Calculated properties

r2SCAN with independent particles and HSE06's gap, where absorption reaches 1 per μm run on Zn₉Ga₄Te₁₁ in Cm, gap: HSE06, wavelength: 589, thickness: 500 finished: absorption onset (α = 1 μm⁻¹) = 0.89 eV